Computed values

## clean (100) surface of TiN, surface Ti atom (bonded to 5 N, and to Cl of the adsorbate; 0.1 Å below the adsorbate-free surface's top heavy atom) beside intact adsorbed SiMe3Cl, 0.86 nm⁻² coverage
r²SCAN on r²SCAN+rVV10 geometries results
remark: at best metastable, as a reacted form is lower
Bader atomic charge q(Ti) in the electronic ground state: 1.82 e
q_Bader(Ti) with the core hole (hole charge included): 1.45 e